| compound | case | theory | remark | result |
|---|---|---|---|---|
| clean 2×1-reconstructed Si(001) surface | band of the scissor of SiH2 bonded to Si (mixed with the scissor of SiH2 bonded to Ge and Si; one mode per cell) at the reacting site after the step Si2H6(g) → Si2H5* + H* (at the two atoms of one dimer (bare Si and bare Ge)), 2.4 nm² supercell | r²SCAN+rVV10 | the product may have lower forms | harmonic frequency 896 cm-1; harmonic wavenumber after deuteration (H → D) 646 cm-1 |
| hydroxylated (101) face of α-cristobalite SiO2 with 4.9 OH nm⁻² present as single silanols | band of the bend of OH bonded to Ru and Si (one mode per cell) at the reacting site after the step O-H* + Ru(EtCp)(dmpd) → O-Ru(EtCp)* + Hdmpd (dmpd = 2,4-dimethylpentadienyl), 1.6 nm² supercell | rev-vdW-DF2 | such values missed their lab check in r2SCAN+rVV10; the product may have lower forms | harmonic frequency 949 cm-1 |